Task: estimate the GGA-PBEsol result for a cubic Li-Cd compound Li3Cd(110) slab in Fm-3m (d_slab = 13.9 Å).
Answer: E_vac − EF 3.29 eV

Task: estimate the revTPSS result for a neutral Ga vacancy in Ga2AlAs3 in Imm2 (30-atom cell, from the pure elements) (remark: doubtful: it includes the strain energy of another functional's geometry).
Answer: defect formation enthalpy ΔHf 3.69 eV

Q: What does GGA-PBEsol give for a cubic vanadium ruthenium silicide VRuSi(110) slab in F-43m (d_slab = 8.0 Å)?
A: The specific surface energy is 2.10 J m⁻².

Task: estimate the WC result for cubic C1 Ge3 Si4 in P-43m.
Answer: average DOS within approximately ±0.4 eV of the Fermi level 0.105 states/eV per atom

Q: What does RPBE give for a rhombohedral scandium tantalum carbide ScTaC2(11-20) slab in R-3m (d_slab = 4.8 Å)?
A: The average DOS within approximately ±0.2 eV of the Fermi level is 0.476 states/eV per atom.

Task: estimate the GGA-PBEsol result for a neutral Al-on-Sb antisite in Al2AsSb in R3m (28-atom cell) (remark: doubtful).
Answer: net μ_spin per cell 0.188 Bohr magnetons and maximum local spin moment 0.013 Bohr magnetons

Q: What does LDA give for hexagonal silicon(IV) oxide in P6322?
A: The calculated largest eigenvalue gap in the neighborhood of the Fermi level is 5.278 eV and the calculated occupied-unoccupied gap is 5.278 eV.
In the lab, SiO2 (phase not stated) shows a band gap of 8.8 eV (approximate value).

Q: What does GGA-PBEsol give for tetragonal sodium silver fluoride NaAgF2 in P4/mmm?
A: The enthalpy of mixing ΔH_mix from the Fm-3m end members AgF and NaF is 18.36 meV/atom.

Task: estimate the LDA result for a nanosheet of rhombohedral Ge1 O3 Ti1 in R-3 (number of layers: 1).
Answer: calculated direct band gap 2.098 eV

Q: What does WC give for a neutral Ge vacancy in a sheet of GeSb2SeTe3 (28-atom cell) (remark: doubtful)?
A: The E_vac − EF is 5.16 eV.

Q: What does r²SCAN give for a rhombohedral cadmium scandium indium oxide CdScInO4(11-20) slab in R3m (d_slab = 3.5 Å)?
A: The CBM depth below vacuum is 3.82 eV.

Task: estimate the LDA result for a neutral In vacancy in InAlS3 in P63/mmc (30-atom cell) (remark: doubtful: the moment doesn't fit the electron count, so bands are partly filled on this k-mesh).
Answer: net μ_spin per cell 0.634 Bohr magnetons and maximum local spin moment 0.057 Bohr magnetons

Task: estimate the PBE+D3(BJ) result for a nanosheet of monoclinic tantalum palladium selenide Ta2PdSe6 in C2/m (number of layers: 1).
Answer: mean NN distance 2.535 angstrom, distance between the outermost atomic planes 3.940 angstrom, lattice constant a 3.362 angstrom and unit-cell edge length b 18.87 angstrom

Q: What does LDA give for a 2H-gallium(III) antimonide(10-10) slab (d_slab = 11.2 Å)?
A: The CBM depth below vacuum is 4.24 eV.
As measured, GaSb (F-43m) has an electron affinity of 4.06 eV (approximate value).

Q: What does r²SCAN give for a neutral missing Sn atom (site 2 of 2) in orthorhombic Ge2 Hf1 O16 Si1 Sn4 in Fmmm (periodic cell with 24 atoms)?
A: The net μ_spin per cell is 4 Bohr magnetons and the maximum local spin moment is 0.447 Bohr magnetons.

Task: estimate the GGA-PBEsol result for orthorhombic Fe-Co-Ni-Pt compound Fe7Co5NiPt in Amm2.
Answer: average DOS within approximately ±0.4 eV of the Fermi level 0.832 states/eV per atom, spin polarization P close to the Fermi level -61.89 % and maximum local spin moment 2.908 Bohr magnetons

Task: estimate the PBE+D3(BJ) result for a nanosheet of rhombohedral yttrium bismuth telluride YBiTe3 in R3m (number of layers: 1) (remark: doubtful).
Answer: CBM depth below vacuum 4.78 eV

Q: What does GGA-PBE give for a rhombohedral C1 Ge2 Si1(11-20) slab in R3m (d_slab = 5.3 Å)?
A: The E_vac − EF is 4.57 eV.

Task: estimate the LDA result for a neutral missing Ti atom in orthorhombic Ti-Mo-Al compound TiMoAl4 in Amm2 (-1% biaxial strain in the (010) plane of the ordered structure, 36-atom supercell, referenced to the pure elements) (remark: doubtful: it includes the strain energy of another functional's geometry).
Answer: defect formation enthalpy ΔHf 2.03 eV

Task: estimate the GGA-PBEsol result for a L10 PtNi(110) slab in P4/mmm (d_slab = 9.5 Å).
Answer: mean NN distance 2.562 angstrom, extent of the slab's atomic coordinates along the surface normal 7.526 angstrom and shortest nearest-neighbor distance 2.536 angstrom

Task: estimate the GGA-PBEsol result for CuAu-type NaBi.
Answer: volume 27.8 Å^3/atom

Task: estimate the LDA result for a neutral missing Ge atom in trigonal ordered Si0.5Ge0.5 in P3m1 (36-atom cell, Si-rich growth conditions) (remark: doubtful).
Answer: defect formation enthalpy ΔHf 3.10 eV

Q: What does r²SCAN give for a neutral Al-on-In antisite (site 1 of 2) in In3Al2GaN6 in Cm (36-atom cell, from the pure elements) (remark: doubtful: it includes the strain energy of another functional's geometry)?
A: The defect formation enthalpy ΔHf is -3.33 eV.

Task: estimate the PET-MAD-S 1.6 (machine-learned potential) result for Au6AsPS6 in R3.
Answer: bulk modulus B0 30 GPa

Q: What does RPBE+D3 give for a nanosheet of trigonal lanthanum gallium telluride LaGaTe3 in P3m1 (number of layers: 1) (remark: doubtful)?
A: The E_vac − EF is 4.59 eV.

Task: estimate the SCAN result for the (10-10) surface of delafossite CuRhO2 in R-3m (3.5 Å film).
Answer: E_vac − EF 5.64 eV

Q: What does LDA give for I replacing Te in rhombohedral tin lead telluride SnPbTe2 in R-3m (1 out of 14) (remark: doubtful: it includes the strain energy of another functional's geometry)?
A: The ΔE_sub is -0.12 eV.

Q: What does GGA-PBE give for a (010)-oriented slab of platinum nickel silicide PtNiSi2 (approximately 12 Å thick, indexed in the ordered unit cell, with Pd on the outermost Pt sites)?
A: The E_vac − EF is 4.34 eV.

Task: estimate the PW91 result for the (110) surface of Fe2RhCo in P4/mmm (6.1 Å film).
Answer: E_vac − EF 4.59 eV

Q: What does GGA-PBE give for Zr replacing Y in y-YPS (1 out of 8)?
A: The calculated largest eigenvalue gap in the neighborhood of the Fermi level is 4.532 eV and the calculated occupied-unoccupied gap is 0.559 eV.

Q: What does r2SCAN+rVV10 give for rhombohedral chromium vanadium oxide CrVO3 in R3c?
A: The average DOS within approximately ±0.4 eV of the Fermi level is 0.263 states/eV per atom, the spin polarization P close to the Fermi level is -100 % and the maximum local spin moment is 2.308 Bohr magnetons.

Q: What does r²SCAN give for a (11-20)-oriented slab of molybdenum diboride (thickness ~11 Å, W replacing the outermost Mo atoms)?
A: The E_vac − EF is 5.27 eV.